[PBEsol ΔSCF on HSE06 geometries] SiO2/Si0.5Ge0.5(001) strained to Si, O atom (bonded to 2 Si at 1.61 to 1.63 Å with an angle of 167°; 1.6 Å from the defect's centre; 0.4 Å into the amorphous SiO2 from the interface) at a Si dangling bond (backed by one Ge, one O and one Si) (charge 0; spin moment 1 μB; 0.7 Å into the Si0.5Ge0.5 from the interface) in a stack (remark: atoms' shifts narrowly missed their lab check; one small model of the interface; the alloy is an ordered stand-in): initial-state component of the O 1s CLS vs. the same atom in the defect-free cell = 0.17 eV, final-state relaxation contribution to the O 1s BE shift vs. the same atom with no defect = -0.22 eV
[r2SCAN ΔSCF on r2SCAN+rVV10 geometries] a-Si3N4 surface at coverages of 4.3 nm⁻² for NH2 and 4.3 nm⁻² for NH, O atom (bonded to N and Si of the surface) of adsorbed atomic O, surface coverage 0.86 nm⁻² (remark: not checked against measurements; one small patch, and a learned potential made the glass; the surface is metastable, as it has a lower form; a bond of the surface opens): O 1s CLS in the initial-state approximation, relative to O bonded to 2 H in an isolated H2O molecule = -0.59 eV
[r2SCAN ΔSCF on r2SCAN+rVV10 geometries] bare α-Al2O3(0001), O atom (bonded to C, and to Al of the surface) of intact adsorbed HCOOH, coverage 0.73 per nm² (remark: not checked against measurements; at best metastable, as a reacted form is lower): O 1s binding-energy shift excluding final-state relaxation, relative to O bound to C in gaseous HCOOH = 2.17 eV
[r2SCAN ΔSCF on r2SCAN+rVV10 geometries] hydroxylated (0001) slab of hexagonal La2O3 (OH coverage: 10.0 nm⁻²), surface O atom (bonded to H and 2 La; accepting an H bond from O; level with the surface's top heavy atom) (remark: its lab check passed, but had no case like this; one of several forms of this termination; the surface is metastable, as it has a lower form; the substrate's O line converged slowly): initial-state component of the O 1s binding energy shift with respect to the substrate line = 0.72 eV
[r2SCAN ΔSCF on r2SCAN+rVV10 geometries] bare a-InGaZnO4, O atom (bonded to Ru, and to Ga of the surface) of intact adsorbed RuO4, surface coverage 0.86 nm⁻² (remark: not checked against measurements; one small patch, and a learned potential made the glass): O 1s binding-energy shift excluding final-state relaxation, relative to O bound to Ru in gaseous RuO4 = -0.22 eV
[PBEsol ΔSCF on HSE06 geometries] non-crystalline Al2O3 layer over a non-crystalline In3GaZn2O8 underlayer, O atom (bonded to 2 Al at 1.79 to 1.80 Å, 1 Zn at 2.02 Å and 1 In at 2.41 Å; 3.2 Å from the defect's centre; 0.7 Å into the amorphous In3GaZn2O8 from the interface) at an O vacancy with added NH (charge +3; spin moment 1 μB; 1.0 Å into the amorphous In3GaZn2O8 from the interface) in a stack (remark: atoms' shifts narrowly missed their lab check; one small model of the interface; includes a wider rearrangement of the stack; atoms move off their sites): O 1s initial-state shift with respect to the average binding energy in the interior of the amorphous In3GaZn2O8 without the defect = 0.98 eV, final-state shift ΔEFS(O 1s) vs. the mean line inside a-In3GaZn2O8 without the defect = 0.75 eV
[r2SCAN ΔSCF on r2SCAN+rVV10 geometries] α-cristobalite SiO2(101) with 4.9 single silanols per nm², O atom (in C4H10AlO4; bonded to O and Al) of the adsorbed product of the step O-AlMe(OiPr)* + O3 → O-Al(OiPr)(OOOMe)* (earlier: AlMe2(OiPr) monomer binds at O-H and loses Me as CH4), coverage 0.61 per nm² (remark: its lab check passed, but had no case like this; the product may have lower forms): initial-state component of the O 1s binding energy shift with respect to the substrate line = 0.75 eV
[r2SCAN ΔSCF on r2SCAN+rVV10 geometries] clean rutile SnO2(110) surface, O atom (in ClMoO2; bonded to Mo) of the adsorbed product of the step MoO2Cl2 → MoO2Cl* + Cl*, surface coverage 0.78 nm⁻² (remark: its lab check passed, but had no case like this; the product may have lower forms): initial-state component of the O 1s binding energy shift with respect to the substrate line = 0.94 eV
[PBEsol ΔSCF on HSE06 geometries] amorphous HfO2 on amorphous SiO2, O atom (bonded to 3 Hf at 2.04 to 2.09 Å; 2.2 Å from the defect's centre; 5.2 Å into the amorphous HfO2 from the interface) at an O vacancy (charge +1; spin moment 1 μB; 5.5 Å into the amorphous HfO2 from the interface) in a stack (remark: atoms' shifts narrowly missed their lab check; one small model of the interface): initial-state component of the O 1s CLS vs. the same atom in the defect-free cell = 0.42 eV, final-state relaxation contribution to the O 1s BE shift vs. the same atom with no defect = -0.12 eV
[r2SCAN ΔSCF on r2SCAN+rVV10 geometries] hydroxylated (001) surface of anatase TiO2 with 4.7 terminal OH groups per nm², O atom (in C9H21O6Ti; bonded to H and O; donating an H bond to O) of the adsorbed product of the step O-Ti(OiPr)3* + O3 → O-Ti(OiPr)2(OCMe2-OOOH)* (earlier: Ti(OiPr)4 binds at O-H and loses OiPr as iPrOH), surface coverage 0.78 nm⁻² (remark: not checked against measurements; the real surface's full reconstruction is left out; the product may have lower forms): initial-state part of the O 1s XPS chemical shift relative to oxygen bonded to one neighboring oxygen in O3 vapor = -1.00 eV
[PBEsol ΔSCF on HSE06 geometries] non-crystalline ZrO2 layer over a non-crystalline Al2O3 underlayer, O atom (bonded to 3 Zr at 2.08 to 2.31 Å; 5.2 Å from the defect's centre; 4.5 Å into the amorphous ZrO2 from the interface) at an O vacancy (charge +1; spin moment 1 μB; 1.7 Å into the amorphous ZrO2 from the interface) in a stack (remark: atoms' shifts narrowly missed their lab check; one small model of the interface; includes a wider rearrangement of the stack; the carrier is trapped on other atoms nearby): initial-state component of the O 1s CLS vs. the same atom in the defect-free cell = 0.56 eV, final-state relaxation contribution to the O 1s BE shift vs. the same atom with no defect = -0.02 eV
[r2SCAN ΔSCF on r2SCAN+rVV10 geometries] hydroxylated wz-ZnO(0001) (5.6 μ-OH nm⁻²), O atom (in C2H5O3Zn; bonded to H and O; accepting an H bond from O, donating an H bond to O) of the adsorbed product of the step O-ZnEt* + O3 → O-Zn(CH2CH2-OOOH)* (earlier: ZnEt2 binds at O-H and loses Et as C2H6), surface coverage 0.92 nm⁻² (remark: its lab check passed, but had no case like this; the slab has an unscreened polarization field; the slab's own field lowers the top's lines by roughly 0.2 eV against the substrate's; the product may have lower forms): initial-state component of the O 1s binding energy shift with respect to the substrate line = 1.73 eV
[r2SCAN ΔSCF on r2SCAN+rVV10 geometries] OH-terminated bixbyite Y2O3(111) with a bridging OH density of 3.1 nm⁻², O atom (in ClMoO2; bonded to Mo, and to Y of the surface; one of 2 alike) of the adsorbed product of the step O-H* + MoO2Cl2 → O-MoO2Cl* + HCl, surface coverage 0.52 nm⁻² (remark: not checked against measurements; the product may have lower forms): O 1s binding-energy shift excluding final-state relaxation, relative to O bound to Mo in gaseous MoO2Cl2 = -1.42 eV
[r2SCAN ΔSCF on r2SCAN+rVV10 geometries] clean TiN(100), O atom (bonded to H and C; donating an H bond to N) of intact adsorbed acetic acid, surface coverage 0.86 nm⁻² (remark: not checked against measurements): initial-state part of the O 1s shift (relative to O bonded to H and C in gaseous AcOH, after adding the adsorbate-free surface's work function) = -0.31 eV
[PBEsol ΔSCF on HSE06 geometries] SiO2 on Si(001) under 1.5% biaxial compression, O atom (bonded to 2 Si at 1.63 to 1.69 Å with an angle of 117°; 3.3 Å from the defect's centre; 0.5 Å into the Si from the interface) at a Si dangling bond (backed by three Si, a model of the Pb1 centre) (charge 0; spin moment 1 μB; 1.0 Å into the Si from the interface) in a stack (remark: atoms' shifts narrowly missed their lab check; one small model of the interface): initial-state component of the O 1s CLS vs. the same atom in the defect-free cell = 0.00 eV, final-state relaxation contribution to the O 1s BE shift vs. the same atom with no defect = -0.03 eV
[r2SCAN ΔSCF on r2SCAN+rVV10 geometries] Si(100)-p(2×2) (clean, buckled dimers), O atom (bonded to C; O-C 1.15 Å; one of 2 alike) of intact adsorbed Co(CO)3(NO), surface coverage 0.85 nm⁻² (remark: not checked against measurements): O 1s binding-energy shift excluding final-state relaxation, relative to O bound to C in gaseous Co(CO)3(NO) = -0.07 eV